{"compound": "Nb2W2S5Se3", "space_group": "P1", "system": "Cl substituting for Se (site 1 of 3), 1 in 6", "method": "r2SCAN+rVV10", "density of electronic states g(E) within roughly 0.4 eV on either side of the Fermi level [states/eV per atom]": 0.395}
{"compound": "intermetallic Zr3Ir2PdAl3", "space_group": "P-62m, #189", "method": "TM", "density of electronic states g(E) within roughly 0.4 eV on either side of the Fermi level [states/eV per atom]": 0.442}
{"compound": "InPd4BiSb2", "space_group": "Imm2", "method": "r²SCAN", "density of electronic states g(E) within roughly 0.4 eV on either side of the Fermi level [states/eV per atom]": 0.436, "G_Hill [GPa]": 27.22, "E_VRH [GPa]": 75.42, "mixing energy relative to InPd4Sb3 and InPd4Bi3 in the Imm2 structure [meV per atom]": 6.392, "Poisson's ratio (Voigt–Reuss–Hill average)": 0.385, "longitudinal wave speed cL in a polycrystal [km s⁻¹]": 3.844}
{"compound": "Fe2CrCSn", "space_group": "P4/mmm, #123", "system": "neutral chromium on the tin site, 30-atom supercell", "method": "HISS", "density of electronic states g(E) within roughly 0.4 eV on either side of the Fermi level [states/eV per atom]": 0.268, "spin polarization near the Fermi level [%]": -9.01, "net spin magnetic moment per cell [Bohr magnetons]": 54.38, "maximum site-projected spin moment [Bohr magnetons]": 3.087}